{"compound": "VFePtPd", "space_group": "I-4m2", "system": "(100) surface, 7.5 Å film", "method": "PBEsol", "remark": "doubtful", "density of states within about 0.2 eV of the Fermi energy [states/eV per atom]": 0.972, "spin polarization near EF [%]": -59.63, "maximum site-projected spin moment [Bohr magnetons]": 2.750}